DFT results

Crystal & Space group & Functional & G-modulus [GPa] & Young's modulus E [GPa] \\
\hline
Y7Ni4ScF32 & Cm & r2SCAN+U & 40 & 103 \\
Y-Ru compound Y$_5$Ru$_2$ & C2/c & r2SCAN & 27 & 71 \\
niobium iron germanide NbFe$_6$Ge$_6$ & P6/mmm & r2SCAN & 92 & 228 \\
TmFe2Al & Pmma & r2SCAN & 58 & 144 \\